Calculated properties

compound & symmetry & system & theory & remark & surface formation energy [J/m2] \\
\hline
LiBi4Nb3O14 (11-1) surface & No. 15 & - & r²SCAN+rVV10 & - & 1.0 \\
Sc3IrAl3Si2 (10-10) surface & No. 189 & - & r2SCAN meta-GGA & - & 1.5 \\
CaH4P2O8 (1-21) surface & No. 2 & - & r²SCAN+rVV10 & - & 0.6 \\
CdGe2O5 & P-1 & (110) surface & r²SCAN+rVV10 & - & 0.9 \\
CsBi3Se5 (102) surface & No. 62 & - & r²SCAN+rVV10 & - & 0.4 \\
La2CoIrO6 (11-3) surface & No. 14 & - & r2SCAN meta-GGA & - & 1.3 \\
La7Pb3O2 & Cmmm & (010) surface & r²SCAN+rVV10 & - & 0.6 \\
TlBaAg2Te4 (105) surface & No. 107 & - & r²SCAN+rVV10 & - & 0.5 \\
In8BiAs7 (110) surface & No. 216 & - & r2SCAN meta-GGA & - & 0.5 \\
HoY7O12 (011) surface & No. 24 & - & r2SCAN meta-GGA & - & 1.4 \\
KSrN4 (100) surface & No. 141 & - & r²SCAN+rVV10 & - & 0.4 \\
Bi5Rh2O12 & C2/m & (20-1) surface & r2SCAN meta-GGA & - & 0.5 \\
SmIrSb (210) surface & No. 62 & - & r2SCAN meta-GGA & - & 1.1 \\
Cu2MgSiSe4 & I-42m & (001) surface & r2SCAN meta-GGA & may be polar & 1.1 \\
TaIr8 & I4/mmm & (211) surface & r2SCAN meta-GGA & - & 2.9 \\
LiRuO3 (01-15) surface & No. 161 & - & r2SCAN meta-GGA & may be polar & 1.2 \\
tetragonal Mo5Si3 & I4/mcm & (301) surface & r2SCAN meta-GGA & - & 2.6 \\
Cs2NaInF6 & Fm-3m & (111) surface & r2SCAN meta-GGA & - & 0.4 \\
Ti8C4N3 (20-1) surface & No. 12 & - & r2SCAN meta-GGA & - & 1.8 \\
CuHg2AlTe4 (010) surface & No. 31 & - & r²SCAN+rVV10 & - & 0.3 \\
Ca3Zn3Ga2 (010) surface & No. 63 & - & r2SCAN meta-GGA & - & 0.6 \\
Tl3BSe2S (001) surface & No. 11 & - & r²SCAN+rVV10 & - & 0.3 \\
Na2Pd6P (211) surface & No. 225 & - & r2SCAN meta-GGA & - & 1.4 \\
Cs2S3 (111) surface & No. 36 & - & r²SCAN+rVV10 & - & 0.3 \\
YCu4Zn2 (110) surface & No. 139 & - & r2SCAN meta-GGA & - & 1.4 \\
Mg2CdZnO4 (120) surface & No. 31 & - & r2SCAN meta-GGA & - & 1.2 \\
La3AlO6 & Cmc21 & (221) surface & r2SCAN meta-GGA & may be polar & 1.0 \\
Li3TaO4 (11-1) surface & No. 13 & - & r2SCAN meta-GGA & - & 0.8 \\
4H-BaRhO3 (11-20) surface & - & - & r2SCAN meta-GGA & - & 1.1 \\
U2V2O11 (100) surface & No. 14 & - & r2SCAN meta-GGA & - & 0.3 \\
Zr3N & P6322 & (30-31) surface & r2SCAN meta-GGA & - & 2.1 \\
ZnInGeAs3 & I-42d & (106) surface & r2SCAN meta-GGA & - & 0.7 \\